intermetallic CaLaCo4 (F-43m), neutral Co_Ca defect, 24-atom cell, from the pure elements
functional: AM05
remark: doubtful: it includes the strain energy of another functional's geometry
formation energy: 1.49 eV

rock-salt NbC (Fm-3m), W substituting for Nb, 1 in 16
functional: r2SCAN+SOC
remark: doubtful
substitution energy: 1.69 eV

intermetallic Sc4Pt2Ag(10-11) (R-3m), 11.8 Å film
functional: DFT (PBEsol)
mean distance to the nearest neighbour: 2.681 Å
distance between the film's outermost nuclei: 10.87 Å
shortest distance between two atoms: 2.530 Å

TaS2 (tantalum sulfide) (R-3m), Bi_S defect (site 1 of 2), 1 in 16
functional: rev-vdW-DF2
remark: doubtful: it includes the strain energy of another functional's geometry
substitution energy: 2.57 eV